Computed values

We ran HSE06 on r2SCAN+rVV10 geometries on CuGaP₂S₆ monolayer, CuInP₂S₆ structure type (uniform polarization reversal at fixed lattice) (remark: not checked against measurements; not at this method's own saddle) and found that its ferroelectric switching barrier is 210.92 meV per 10-atom cell.